Simulation summary

a single Mo adatom on Ta(110) with Mn in a quarter of its top layer was studied in GGA-PBEsol (remark: the clean slab's structure differs between functionals; the added element's arrangement is assumed), where its distance to the nearest Ta atom (at the easiest hop's saddle) equals 2.37 Å, its height above the clean surface's outermost atom (at the easiest hop's saddle) equals 1.80 Å, its Bader charge (at the easiest hop's saddle) equals -0.33 e and its magnitude of its Hirshfeld spin moment (at the easiest hop's saddle) equals 0.26 μB.
Within rev-vdW-DF2, an individual Bi adatom on a bare (100)-oriented cubic TaN substrate with structural distortion (remark: a soft, vacancy-free slab, unlike the real crystal) is found to have a distance to the nearest Ta atom (at the easiest hop's saddle) of 2.99 Å, a height above the clean surface's outermost atom (at the easiest hop's saddle) of 2.18 Å, a Bader charge (at the easiest hop's saddle) of -0.31 e and a magnitude of its Hirshfeld spin moment (at the easiest hop's saddle) of 0.00 μB.
a single Co adatom on Cu(100) with Ta in a quarter of its top layer was studied in r²SCAN+rVV10 (remark: the added element's arrangement is assumed), where its distance to the nearest Ta atom (at the easiest hop's saddle) equals 2.26 Å, its height above the clean surface's outermost atom (at the easiest hop's saddle) equals 1.67 Å, its Bader charge (at the easiest hop's saddle) equals -0.09 e and its magnitude of its Hirshfeld spin moment (at the easiest hop's saddle) equals 1.81 μB.